compound & symmetry & case & method & computed band-gap energy [eV] \\
\hline
Ca4PdAu2Ag & R-3m & (11-20) face, 12.6 Å slab & hybrid DFT (HSE06) & 0.00 \\
TaTe2Br2 & C2/m & - & DFT-PBEsol & 0.00 \\